Computed values

[ωB97X-D3(BJ)] gaseous BMe2(hfac), name: (hexafluoroacetylacetonato)dimethylborane: distance from central B to ligand C = 1.594 Å, distance from central B to ligand O = 1.586 Å, angle between two B–C bonds = 120 °, C–B–O angle = 108 °, angle between two B–O bonds = 103 °